{"formula": "Sr2UCu2S5", "sg": "C2/m", "xc": "PBEsol+SOC", "largest spin moment on one atom [μB]": 1.616, "largest orbital moment on one atom, in size [μB]": 1.986}